We ran a mean-field microkinetic model on RPBE//rev-vdW-DF2 (worse than guessing on published processes) on thermally activated ALD of ruthenium on Ru(10-15) using Ru(η6-C6H5Et)(η4-1,3-C6H8)/CH3OH cycles (doses: 10 Pa for 2 s then 100 Pa for 10 s, with 5 s purges, PhEt: ethylbenzene, chd: 1,3-cyclohexadiene) (remark: this model missed its lab check; every site acts as a step edge in the model; the precursor already loosens a ligand as it lands; the model has no sink for the precursor's carbon, so any that stays limits growth; no growth of Ru, with solid C favoured; that may be false, as this functional puts deposition too far uphill) and found that its net Ru GPC at 100 °C is 0.00 atoms/nm².